Computed values

- NbRh<sub>3</sub> in Pm-3m, No. 221, Al at the Rh position (AlRh), 4.17% Al: HSE06 mean density of states in a window of roughly ±0.4 eV centred on E<sub>F</sub> 0.395 states/eV per atom
- HfGa2-type TiAl<sub>2</sub>: r2SCAN+rVV10+SOC mean density of states in a window of roughly ±0.4 eV centred on E<sub>F</sub> 0.416 states/eV per atom
- Y<sub>3</sub>Sb<sub>2</sub>Se in P-3m1, No. 164, I at the Se position (ISe), 1 in 4: LDA mean density of states in a window of roughly ±0.4 eV centred on E<sub>F</sub> 0.374 states/eV per atom
- Pt5Cu7 in C2/m, neutral Pt vacancy (site 2 of 3), 36-atom cell: PBEsol mean density of states in a window of roughly ±0.4 eV centred on E<sub>F</sub> 0.682 states/eV per atom
- NbNi<sub>9</sub>Si<sub>2</sub> in P4/mmm, No. 123: N12 mean density of states in a window of roughly ±0.4 eV centred on E<sub>F</sub> 0.519 states/eV per atom
- ScHf<sub>4</sub>In<sub>5</sub> in P4/mmm, No. 123, neutral vacant Sc site (VSc), 40-atom cell: r2SCAN mean density of states in a window of roughly ±0.4 eV centred on E<sub>F</sub> 0.574 states/eV per atom
- Ti4GaSiC2 in P-6m2, Hg substituting for Ga, 1 in 4: WC mean density of states in a window of roughly ±0.4 eV centred on E<sub>F</sub> 0.395 states/eV per atom
- Ti2PSb in P63/mmc, Cd substituting for Sb, 12.5% Cd: LDA mean density of states in a window of roughly ±0.4 eV centred on E<sub>F</sub> 0.533 states/eV per atom